DFT results

Calculations on the etch step (*Si)(*SiH)2SiH + HF(g) + NH3(g) → (*Si)(*SiH)2SiF + H2(g) + NH3(g) (HF replacing H, with NH3 as the proton's relay) on (110) surface of silicon with every outermost atom terminated by a single hydrogen atom (1.25 nm² surface cell) with r²SCAN+rVV10 (remark: this method missed its lab check on barriers) yield an energy barrier from the adsorbed reactants to the transition state of 0.80 eV, an E(TS) − E(separated reactants) of -0.09 eV and a backward activation energy E$_{a}$,b (adsorbed products as reference) of 1.17 eV.